First-principles data

When Fe substituting for Ru in WRuNi2 (I-4m2) (1 in 8) is calculated with r2SCAN+rVV10 (remark: doubtful: it includes the strain energy of another functional's geometry), the energy of substitution is 0.44 eV.